r2SCAN predicts that the (11-20) surface of PbSnSTe (R3m) (8.8 Å film) (remark: doubtful: it includes the strain energy of another functional's geometry) has a surface energy σ of 0.21 J/m^2.
LDA predicts that neutral antisite arsenic on the aluminum sublattice (AsAl) (next to 4 As) in trigonal Al3 As2 B1 P2 (P3m1) (32-atom cell, from the pure elements) (remark: doubtful) has a defect formation energy of 2.24 eV.